compound  symmetry  system  functional  remark  result
wurtzite Al0.67Sc0.33N with Ga on 16.7% of the cation sites  -  (0001) film at +3% biaxial strain, one quasi-random Al24Sc16Ga8N48 cell  r2SCAN+rVV10  this method missed its lab check  optical permittivity perpendicular to c 5.26; optical permittivity along c 5.54
Ni3Hf  P6_3/mmc  cell and coordinates from the r²SCAN meta-GGA  LAK + Boltzmann transport with a constant mean free path  not checked against measurements  transverse orbital magnetoresistance Δρ/ρ (averaged over three axes, with field times mean free path at 100 T nm) 1.4 %; transverse orbital magnetoresistance Δρ/ρ (averaged over three axes, with field times mean free path at 1000 T nm) 57 %; longitudinal orbital magnetoresistance Δρ/ρ (averaged over three axes, with field times mean free path at 100 T nm) 0.35 %; longitudinal orbital magnetoresistance Δρ/ρ (averaged over three axes, with field times mean free path at 1000 T nm) 7.9 %
zinc-blende SiGe  F-43m  P on Si's site next to interstitial H, an ordered alloy, charge +1, spin 1/2, about C3v symmetry  DD-PBE0 on HSE06 geometries  this charge is never the stable one  net spin on all the Ge atoms 0.46 electrons; net spin on all the H atoms 0.13 electrons; net spin on all the P atoms 0.18 electrons; net spin on all the Si atoms 0.23 electrons
ZrHfO4  Pc  nearest-neighbor V_O–V_Zr pair, polar orthorhombic phase, Hf and Zr in alternate (001) planes, charge -1, spin 1/2, on the O site with 1 Hf and 2 Zr at a mean 2.11 Å, about C1 symmetry, nucleus: O with 2 Hf at 2.04 to 2.14 Å and 1 Zr at 2.07 Å, 2.73 Å from the atom with the most spin  r2SCAN on HSE06 geometries  this charge is never the stable one; in a test radical the isotropic part was over 25% off the all-electron value  isotropic ¹⁷O hyperfine coupling a -4.56 MHz; axial ¹⁷O hyperfine coupling b (A∥ = a + 2b) -3.56 MHz
amorphous In-Ga-Zn oxide (In:Ga:Zn = 5:1:6)  -  11 O atoms (those within 4 Å of the defect) at an O vacancy (charge +2; the missing O was bonded to 2 In and 2 Zn; nearest metals In at 2.2 Å, Zn at 2.2 Å, Zn at 2.2 Å, In at 2.3 Å and Zn at 3.6 Å)  r2SCAN  not checked against measurements; a learned potential made the glass; includes a lasting rearrangement of the glass; without the cell's charged background, about 0.2 eV higher per unit of positive charge  mean initial-state O 1s binding-energy shift (relative to the same atoms without the defect) 0.16 eV
unsupported (001) nanosheet comprising 8 cationic layers of orthorhombic Pca21-HfO2  -  P along c, adsorption of 1 OH⁻ on the P+ surface and 1 H⁺ on the P− surface per 26 Å²  r2SCAN+rVV10  not checked against measurements  effective coordination number in cation layer 7 (counted from the polarization's positive face) 6.7; effective coordination number in cation layer 8 (counted from the polarization's positive face) 5.8
reaction RuCl2(CO)3(g) → Ru(s) + Cl2(g) + 3 CO(g)  -  -  rev-vdW-DF2  this method missed its lab check, putting depositions too far uphill  electronic reaction energy 3.95 eV; reaction free energy with each gas at 1 bar (200 °C) 1.84 eV; reaction free energy with each gas at 1 bar (300 °C) 1.44 eV; reaction free energy with each gas at 1 bar (400 °C) 1.04 eV
CH3C(C)C(a) → CH3CC(a) + C(a) on the rhodium (111) surface  -  -  optB88-vdW//rev-vdW-DF2  the same calculation in rev-vdW-DF2 missed its lab check  activation barrier from the adsorbed reactant 1.07 eV
polar orthorhombic (Pca21) ZrO2 with Ba on 6.25% of the cation sites and compensating vacancies on 3.12% of the O sites  -  (111) film at 0% biaxial strain, one quasi-random Zr30Ba2O62 cell  PBEsol  not checked against measurements  mean static permittivity (at fixed strain) 27.4; static permittivity normal to the film (at fixed strain) 28.6; mean optical permittivity 5.43; static permittivity along the long axis a (at fixed strain) 24.2; static permittivity along b (at fixed strain) 27.6; static permittivity along the polar axis c (at fixed strain) 30.2
Si-O bond breaking by HF(aq) in SiO2 modeled as a Si(OSiH3)F2-OSiH3 cluster  -  microsolvated by 6 extra waters, 1 mol/L etchant, associative route, not the most favorable path found  ωB97M-V/SMD//B3LYP-D4  this method missed its lab check  Gibbs energy barrier at 25 °C (largest rise from the reactants or any minimum reached first) 44.3 kJ/mol
reaction Mo((CH3)3CN)* → Mo(CH3C(CH2)(CH3)N)* + H* on Mo(110)  -  -  harmonic transition-state theory on RPBE//rev-vdW-DF2  a bond is so stretched that an adsorbate may be little more than its pieces; a ligand is bound by another atom than usual; the barrier may be too low, as DFT didn't follow the whole path  log10 of the forward rate constant in s⁻¹ (200 °C) 5.1; log10 of the forward rate constant in s⁻¹ (300 °C) 6.4; log10 of the forward rate constant in s⁻¹ (400 °C) 7.3
first transition state in the aqueous oxidation of the Si-Si bond of SiH(OSiH3)2-SiH3 (a cluster model of silicon's native oxide) by H2O2  -  3 further explicit waters, etchant at 1 mol/L, multistep oxidation; at this point: Si-O forms and H transfer  B3LYP-D4/C-PCM  -  Si-Si distance (bond to the leaving group) 2.354 Å; magnitude of the imaginary frequency 406 cm-1; Si-O distance (forming bond) 1.972 Å; angle between the forming bond and the bond to the leaving group 87 degrees
gas-phase reaction Ir(hfac)(cod) → Ir(cod) + hfac  -  cod: 1,5-cyclooctadiene, hfac: hexafluoroacetylacetonato  a collision-limit estimate on ωB97M-V//PBE0-D3(BJ)  not checked against measurements  log10 of an upper bound on the high-pressure rate constant in s⁻¹ (200 °C) -35.5; log10 of an upper bound on the high-pressure rate constant in s⁻¹ (300 °C) -25.4; log10 of an upper bound on the high-pressure rate constant in s⁻¹ (400 °C) -18.3
amorphous multicomponent oxide with In, Ga and Zn cations in a mole ratio of 3:2:1  -  O atom (neighbours Zn at 1.95 Å (which has 5 O), In at 2.02 Å (5 O), In at 2.34 Å (6 O); 1.89 Å from the defect) at an O vacancy (charge +2; the missing O was bonded to 3 In and 1 Ga; nearest metals In at 2.1 Å, In at 2.5 Å, In at 2.5 Å, Ga at 2.8 Å and Ga at 3.7 Å)  HSE06 on r2SCAN geometries  such values missed their lab check; a learned potential made the glass  quadrupole coupling C_Q of ¹⁷O 5.70 MHz; field-gradient asymmetry η 0.21
gaseous PN⁺  -  doublet, cation of: phosphorus mononitride  ωB97X-D3(BJ)  -  zero-point energy 0.088 eV; harmonic wavenumber 1418 cm-1
Zn+Ti co-substituted GaN in the zinc blende structure (cation site fractions: Zn 4.17%, Ti 4.17%)  -  no applied stress, one SQS realization with cell contents Ga44Zn2Ti2N48  HSE06 on r2SCAN+rVV10 geometries  not checked against measurements  energy relative to the wurtzite phase 27.4 meV per formula unit
the reactant complex of the gas-phase oxygen transfer Rh(acac) + N2O → RhO(acac) + N2  -  triplet; acac: acetylacetonate  ωB97X-D3(BJ)  a ground state's spin is unsure  entropy at 298 K and 1 bar relative to the separated reactants -140.7 J/(mol K)
gas-phase ligand-exchange reaction IrH(CO)4 + SiH2Cl2 → IrCl(CO)4 + SiH3Cl  -  -  PBE0-D3(BJ)//ωB97X-D3(BJ)  not checked against measurements; part of the path wasn't followed, so the barrier may be higher  activation enthalpy at 298 K (from separated reactants, singlet path) 171.9 kJ/mol
hydrogen interstitial (H_i) in a-In-Ga-Zn-O with In:Ga:Zn = 4:1:1  -  0 charge state, H–Zn bond length 1.73 Å, shortest H···O distance 2.21 Å  r2SCAN  a learned potential made the glass  Bader charge of H -0.19 e
H2 on the bare Ta-terminated θ-TaN(0001) surface  -  coverage 1.12 per nm², reacted: split into 2 × H (on Ta), 1 H-H bond opened  rev-vdW-DF2  the surface is metastable, as it has a lower form  shortest bond from adsorbate H to surface Ta 2.00 Å
N vacancy close to the Si3N4/GaN interface for the two polar orientations of GaN  -  5.3 Å from the N-face GaN (000-1) interface (interface 2) into the amorphous Si3N4, bonded to 3 Si  r2SCAN  one site in one model; a metastable level in HSE06; the glass itself may hold the carrier; includes a wider rearrangement of the stack; the defect moves or rebonds away from this site; the same calculation in HSE06 missed its lab check  transition level above valence band of GaN (+2/+1) 0.63 eV
(110) surface of silicon with every outermost atom terminated by a single hydrogen atom  -  etch step (*Si)(*SiH)2SiH + H2O(g) + H2O(g) → (*Si)(*SiH)SiH(OH) + *SiH2 + H2O(g) (H2O breaking the Si-Si chain bond, with a second H2O as the proton's relay), cell area 1.25 nm²  RPBE//r2SCAN+rVV10  not checked against measurements  co-adsorption energy of both molecules before reaction (negative if bound) -0.09 eV; reaction energy (from the separated reactants to the separated products) 0.80 eV; reaction energy (from the separated reactants to the adsorbed products, before desorption) 0.70 eV; desorption energy of the gaseous product 0.10 eV
unsupported (111) nanosheet comprising 5 cationic layers of orthorhombic Pca21-ZrO2  -  unpassivated film, in-plane lattice biaxially strained by -3%, c is the polar axis, surface names follow its pre-relaxation polarization  r2SCAN+rVV10  not checked against measurements  in-plane stress along the cell's 6.96 Å edge (of the equally strained bulk crystal, positive if tensile) -12.32 GPa; in-plane stress perpendicular to the cell's 6.96 Å edge (of the equally strained bulk crystal, positive if tensile) -14.20 GPa; in-plane shear stress magnitude along the cell's 6.96 Å edge (of the equally strained bulk crystal) 1.09 GPa
beta-Si3N4  P63/m  Pt on Si's site, charge -1, spin 1/2, about C1 symmetry, nucleus: Si with 4 N at 1.65 to 1.75 Å, 3.09 Å from the atom with the most spin  HSE06  -  net spin on the atom (in its Voronoi cell) 0.002 electrons; net s spin on the atom (in its PAW sphere) 0.001 electrons; net p spin on the atom (in its PAW sphere) 0.001 electrons
the reaction Ru(Me-amd)2(CO)2* + H* → Ru(Me-amd)(CO)2* + HMe-amd* on Ru/Si-terminated CsCl-type RuSi(110)  -  HMe-amd: N,N'-dimethylacetamidine, Me-amd: N,N'-dimethylacetamidinate  harmonic transition-state theory on optB88-vdW//rev-vdW-DF2  the same calculation in rev-vdW-DF2 missed its lab check on barriers; the saddle is only one stage's, and another may be higher; DFT didn't follow the whole path  log10 of the forward rate constant in s⁻¹ (200 °C, per site at unit coverages) 7.7; log10 of the forward rate constant in s⁻¹ (300 °C, per site at unit coverages) 8.4; log10 of the forward rate constant in s⁻¹ (400 °C, per site at unit coverages) 8.9; log10 of the backward rate constant in s⁻¹ (300 °C, per site at unit coverages) -8.2
amorphous InGaZnO4 with a low mass density of 4.75 g cm⁻³  -  O atom (bonded to 2 Ga and 1 Zn; 2.97 Å from the defect) at interstitial H (charge -1; as a hydroxyl; nearest metals Ga at 2.4 Å, Zn at 2.6 Å, In at 2.6 Å, Ga at 3.0 Å and Ga at 3.1 Å)  r2SCAN  such values missed their lab check; a learned potential made the glass; metals trap two of the electrons, and in HSE06 such forms are almost never as stable as charge +1; includes a lasting rearrangement of the glass  quadrupole coupling C_Q of ¹⁷O 4.78 MHz; field-gradient asymmetry η 0.67
polar orthorhombic (Pca21) HfO2 with La on 6.25% of the cation sites and compensating vacancies on 1.56% of the O sites  -  (001) film at +1% biaxial strain, one quasi-random Hf30La2O63 cell  r2SCAN+rVV10  -  density 10.059 g/cm³; effective polar phonon frequency 286 cm-1
InSb  -  Zn_In center, best-case growth conditions for incorporation, μ_Zn = 0 eV and μ_In = -0.29 eV with the elemental standard states as zero  r2SCAN+rVV10 with HSE06 band edges + a hydrogenic model with r2SCAN's band mass  an unsure finite-size correction; not checked against measurements  formation energy with Fermi level at valence band top (charge 0) 0.42 eV
Cu(111) (clean surface)  -  reaction MoO2Cl2 → MoO2Cl* + Cl*, surface cell area 0.88 nm², p = 10 Pa  transition-state theory on r2SCAN+rVV10  this method missed its lab check on sticking probabilities; the product can fall back, so it assumes a further step that takes 1 s  log10 of the net rate per site in s⁻¹, ignoring competing reactions (150 °C) 4.2; log10 of the net rate per site in s⁻¹, ignoring competing reactions (250 °C) 3.8; log10 of the net rate per site in s⁻¹, ignoring competing reactions (350 °C) 1.9; log10 of the net rate per site in s⁻¹, ignoring competing reactions (450 °C) -0.1
bare TiN(100) surface  -  ordered monolayer of the phosphonic acid C2H7O3P (R-PO(OH)2 → RPO3H* + ½ H2, R = ethyl), 2-molecule cell, 4.48 molecules/nm²  optB88-vdW on rev-vdW-DF2 geometries  this kind of calculation missed its lab check; such changes were mostly too negative; noisy by about 0.05 eV  change in work function on coating 0.43 eV
Sn4Zr5  P6_3/mcm  cell and coordinates from the r²SCAN meta-GGA  LAK  -  mean Fermi velocity 4.03 ×10⁵ m/s
3C-SiC  F-43m  vacancy of C next to a vacancy of Si, 3C polytype, charge 0, spin 1, about C3v symmetry  r2SCAN on HSE06 geometries  such values missed their lab check; not corrected for spin contamination  zero-field splitting D (spin-spin part only) 2004 MHz; size of the zero-field splitting E (spin-spin part only) 0.00 MHz